Calculated properties

When HfZr2CrN4 (C2/m, monoclinic) (on the lattice of HfZr2TiN4) is calculated with SCAN, the magnetic moment per atom is 0.28 μB per atom.

We ran r2SCAN on HfN (P63/mmc) and found that its second-order elastic constant C33 is 597.6 GPa, its second-order elastic constant C44 is 128.0 GPa, its ν_H is 0.248, its longitudinal sound speed in the polycrystalline material is 6.091 km s⁻¹, its v_t (polycrystal) is 3.526 km s⁻¹ and its Debye temperature derived from elastic moduli is 516.1 K. Experimentally, HfN (Fm-3m) has a Debye temperature of 421 K (calorimetric). Experimentally, HfN (cubic, Fm-3m) has a Poisson's ratio of 0.25.

We ran PBE on SiGe7 (Pmm2, orthorhombic) (-0.5% biaxial strain in the (001) plane) and found that its V/N is 23.3 Å3/atom.

We ran SCAN on BaLi2 (P6/mmm) (remark: doubtful: it includes the strain energy of another functional's geometry) and found that its E_form is 0.03 eV per atom.

When MnS (P63/mmc, hexagonal) (at 3 GPa) is calculated with PBE, the volume strain ε_V is -5.789 %.

When zhangpeishanite (BaFCl) is calculated with MACE-MPA-0 (machine-learned potential) (remark: without LO-TO splitting), the ω_max(Γ) is 272 cm^-1.

We ran HSE03 on an atomically thin sheet of HfZrSn2Se8 (remark: doubtful: the step to a band edge, which was taken from another method's bands, may not hold here) and found that its calculated electronic band gap is 0.00 eV.

When PtPdNi2 (Cm) (spins alternating (100) planes) is calculated with PBEsol, the V/N is 12.6 Å3/atom.

We ran PBE on La2YScO6 (P3m1, trigonal) and found that its orientationally averaged effective hole mass (harmonic average) is 2.872 m_e.

When an atomically thin sheet of Li3InGa2S6 is calculated with r²SCAN+rVV10, the calculated electronic band gap is 2.89 eV.

We ran SevenNet-0 (machine-learned potential) on RuNi3Si8 (Cmmm, orthorhombic) (remark: without LO-TO splitting) and found that its ω_max(Γ) is 323 cm^-1.

When Mn6FeNi7 (P4/mmm, tetragonal) is calculated with MEAM (force field), the wavenumber of the lowest-lying optical phonon at the Brillouin zone centre (negative if imaginary) is 56.46 cm^-1.